First-principles data

At the r2SCAN+rVV10 level, a slab model of the tetragonal Hf0.5Zr0.5O2 (100) surface (P42/nmc, free-standing, 8 cation layers) (3.6 × 3.6 × 5.2 Å indexing cell, Hf,Zr alternating planes, 2 N for 3 O, 1× on each face per 37 Å²) (remark: not checked against measurements; it may have no barrier to the lower form; only metastable) shows a magnitude of the lateral cation–anion polar displacement at the film's mid-thickness of 0.036 angstrom and a magnitude of the out-of-plane cation–anion polar displacement at the film center of 0.017 angstrom.